Calculated properties

Crystal & Space group & Case & Theory & Remark & Substitution energy E$_{sub}$ [eV] \\
\hline
chalcopyrite CuAlTe$_2$ & - & Li$_\text{Cu}$ center, 1/8 substitution & SOGGA & - & -1.3 \\
Ta$_2$CrC$_3$ & P$\bar{3}$m1, No. 164 & Nb$_\text{Cr}$ center, 1/8 substitution & r2SCAN+rVV10 & doubtful: it includes the strain energy of another functional's geometry & -1.3 \\
CaRh$_3$Ga$_2$ & P6/mmm, No. 191 & Zn$_\text{Ga}$ center, 1/12 substitution & PET-MAD-S 1.6 (machine-learned potential) & - & 0.9 \\
Fe$_6$B$_2$Si & Immm, No. 71 & Os$_\text{Fe}$ center (10-fold site), 1/24 substitution & r2SCAN+rVV10 & - & 0.6 \\
Mg2Cd4SeTe5 & Pmm2 & Li substituting for Mg (site 2 of 2), 1 in 4 & GGA-PBEsol & - & 1.0 \\
BaPtSn$_3$ & I4mm, No. 107 & Ga$_\text{Sn}$ center (8-fold site), 1/15 substitution & optB88-vdW & doubtful: it includes the strain energy of another functional's geometry & 0.1 \\
PbB$_2$Se$_4$ & I422, No. 97 & Bi$_\text{Se}$ center, 1/16 substitution & r²SCAN & - & 2.6 \\
Ba$_2$CaReO$_6$ & I4/m, No. 87 & vanadium at the Re position, 1/4 substitution & rMS-RPBEl & doubtful: it includes the strain energy of another functional's geometry & -3.3 \\
W$_2$B & I4/mcm, No. 140 & Y$_\text{W}$ center, 1/16 substitution & r²SCAN & - & 2.0 \\
Ti4Co3 & R-3 & Hf substituting for Ti (next to 7 Co and 7 Ti), 1 in 16 & MACE-MPA-0 (machine-learned potential) & - & 0.1 \\
La$_3$Cu$_4$Al$_4$ & I$\bar{4}$2m, No. 121 & Zn$_\text{Cu}$ center, 1/12 substitution & r2SCAN+rVV10 & doubtful: it includes the strain energy of another functional's geometry & -0.2 \\
Mn2CoAl & F-43m & Pd substituting for Co, 1 in 8 & SevenNet-0+D3(BJ) (machine-learned potential) & - & 0.0 \\